DFT results

Task: estimate the GGA-PBEsol result for HTa (P3121).
Answer: net moment 0.00 μB/atom